Computed values

* tetragonal perovskite BaTiO3: HSEsol calculated band gap 3.3 eV; vs measured: band gap = 3.3 eV (perovskite, approximate)
* orthorhombic Li2FeVF7 [Imm2]: DFT (r2SCAN) magnetic moment per atom 0.2 μB/atom